Computed values

formula & symmetry & theory & theoretical energy difference ΔE (absorption onset minus band gap) [eV] & threshold energy for direct absorption of 10 per micrometer [eV] & linear absorption coefficient (direct transitions, 589 nm) [per μm] & ideal solar cell efficiency for a 0.5 μm thick absorber with direct absorption only [%] \\
\hline
barium iron nitride (Ba$_2$FeN$_2$) & C2/m & r2SCAN shifted to the HSE06 gap & 0.59 & 1.61 & 16 & 16.8 \\
cesium scandium zirconium sulfide (Cs$_3$Sc$_3$ZrS$_8$) & R-3m & r2SCAN+rVV10 shifted to the HSE06 gap & 0.42 & 3.35 & 0.00 & 7.3 \\
IrCoTi$_2$Li$_2$Ge$_2$ & P-4m2 & r2SCAN shifted to the HSE06 gap & 0.42 & 2.18 & 3.3 & 16.2 \\
tin(IV) selenide & I-42d & r2SCAN+rVV10 shifted to the HSE06 gap & 0.12 & 2.66 & 0.93 & 19.8 \\
cesium rubidium copper arsenide (CsRb$_2$Cu$_3$As$_2$) & R-3m & r2SCAN+rVV10 shifted to the HSE06 gap & 0.05 & 2.44 & 1.7 & 21.1 \\
ZnCrB$_2$O$_6$ & R-3 & r2SCAN+U shifted to the HSE06 gap & 0.42 & 2.21 & 0.00 & 14.1 \\
lead cadmium oxide (PbCdO$_3$) & Pnma & r2SCAN shifted to the HSE06 gap & 0.51 & 2.16 & 9.5 & 19.4 \\
PdTlI$_2$Br$_6$ & P1 & r2SCAN+rVV10 shifted to the HSE06 gap & 0.24 & 1.18 & 17 & 24.4 \\
radium uranium oxide (Ra$_2$UO$_4$) & Pbam & r2SCAN+U shifted to the HSE06 gap & 0.15 & 3.01 & 1.9 & 23.7 \\
La2Mn2Se5 & Ima2 & r2SCAN+rVV10 shifted to the HSE06 gap & 0.51 & 2.80 & 3.2 & 16.9 \\
RbPu4O12 & C2/m & r2SCAN shifted to the HSE06 gap & 0.00 & 1.70 & 4.8 & 30.9 \\
CsIn$_3$ intermetallic & I-4m2 & r2SCAN shifted to the HSE06 gap & 0.17 & 0.60 & 88 & 2.6 \\